RPBE//r2SCAN+rVV10 predicts that the reaction AsH3(g) → AsH2* + H* (dissociative adsorption; AsH2 goes to the Si atom and H to the P atom) at the two atoms of one dimer (bare Si and bare P) on clean Si(001)-2×1 (2.36 nm² cell) (remark: not checked against measurements) has a reaction energy (from the separated reactants to the product) of -1.13 eV. r²SCAN predicts that a substitutional Mn impurity at the Si site (Mn_{Si}) in zinc-blende SiC (in its lowest form at each charge) (remark: not checked against measurements) has a relaxation volume (charge +1, Fermi level at the valence band top) of 1.0 Å³, a relaxation volume (charge +1, Fermi level at the conduction band bottom) of 0.5 Å³, a slope of the formation energy with tensile biaxial strain in the (001) plane (charge +1, Fermi level at the valence band top) of -19 meV/% and a slope of the formation energy with tensile strain under uniaxial stress along [110] (charge +1, Fermi level at the valence band top) of -10 meV/%.